DFT results

formula & symmetry & case & theory & remark & result \\
\hline
Mn$_{2}$CaSr$_{3}$O$_{8}$ & P4mm, No. 99 & (001) surface plane, terminated by O over Sr, MnO$_{2}$ and Ca, from the bulk band edges & r2SCAN+U & - & ionization energy 3.89 eV \\
gamma-Ge$_{3}$N$_{4}$ & - & nitrogen self-interstitial (N$_{i}$) & r2SCAN with HSE06 band edges & further charges may be stable & transition level ε(+3/+2) measured from the VBM 0.95 eV; transition level ε(+3/+2) measured down from the CBM 2.49 eV; transition level ε(+2/+1) measured from the VBM 1.06 eV; transition level ε(+2/+1) measured down from the CBM 2.38 eV; transition level ε(+1/0) measured from the VBM 1.66 eV; transition level ε(+1/0) measured down from the CBM 1.78 eV \\
Ga$_{3}$Co$_{2}$Ca & Cmcm, No. 63 & (100) surface plane, terminated by a half layer of CaGa over Ga & r2SCAN & - & atom-projected moment m of the Co atoms closest to the surface 1.40 μ_B \\
Cd$_{2}$HgMgS$_{4}$ & I$\bar{4}$2m, No. 121 & (101) surface plane, terminated by a half layer of Hg over S, from the bulk band edges & r2SCAN+rVV10 & - & CBM depth below vacuum 5.14 eV \\
In$_{4}$Pt$_{4}$Ba$_{3}$ & Immm, No. 71 & (001) surface plane, terminated by a half layer of BaPt$_{2}$ over Ba & r2SCAN & - & displacement of surface barium atoms away from the middle of the slab -0.17 angstrom; displacement of surface platinum atoms away from the middle of the slab -0.28 angstrom \\
Mo$_{2}$ScCsO$_{8}$ & P$\bar{3}$m1, No. 164 & fluorine-on-oxygen substitution (FO), site 2d at 1/3 2/3 0.06 & r2SCAN with HSE06 band edges & further charges may be stable & transition level ε(+1/0) measured from the VBM 3.97 eV; transition level ε(+1/0) measured down from the CBM 1.23 eV \\
Hf$_{5}$MgN$_{6}$ & C2/m, No. 12 & (001) surface plane, terminated by a half layer of MgHf$_{2}$ over 3 N & r2SCAN & - & displacement of surface magnesium atoms away from the middle of the slab 0.01 angstrom; displacement of surface hafnium atoms away from the middle of the slab -0.22 angstrom \\
enargite-type Cu$_{3}$SbS$_{4}$ & - & antimony antisite on the sulfur site (SbS), site 2a at 0 0.18 0.64, in the growth that favours it most & r2SCAN with HSE06 band edges & further charges may be stable & formation energy at the VBM for charge state +1 1.83 eV \\